We ran HSE06-D3(BJ)//r2SCAN+rVV10 on the reaction O-H* + Hf(NEtMe)4 → O-Hf(NEtMe)3* + HNEtMe (first ligand exchange) on hydroxylated monoclinic HfO2(-111), with 2.3 terminal OH, 2.3 bridging OH and 2.3 H2O per nm² (1.31 nm² supercell) (remark: not checked against measurements) and found that its net energy change from isolated reactants to isolated products at the most favorable site examined is -2.53 eV and its pre-desorption reaction energy E_rxn (vs. separated reactants) is -1.79 eV.
We ran RPBE//rev-vdW-DF2 on the reaction Mo(cyclo[CCHCHCHCH])* → Mo* + cyclo[CCHCHCHCH]* on Mo/N-terminated β-Mo2N(001) (remark: this method puts whole depositions too far uphill) and found that its reaction energy for separately adsorbed reactants and products is 1.02 eV.